Computed values

With RPBE on rescaled r²SCAN geometries, we obtain for the P interstitial (P_i) in orthorhombic NiSi [#62] (P takes a site of Ni and pushes that atom out, under 1 bar each of PH3 and H2, if no compound forms) (remark: not checked against measurements) a base-10 logarithm of the solid solubility of phosphorus at 100 °C in atoms per matrix atom of -35.0, a base-10 logarithm of the solid solubility of phosphorus at 400 °C in atoms per matrix atom of -19.2 and a base-10 logarithm of the solid solubility of phosphorus at 800 °C in atoms per matrix atom of -11.8.